At the HSE06 hybrid DFT level, Ag2Na2Br3I [P4/mmm] (remark: doubtful: the cell and its end members may not have kept one structure) shows an alloy formation enthalpy from the Pm-3m parent compounds Na4Br3I and Ag4Br3I of 14.43 meV per atom.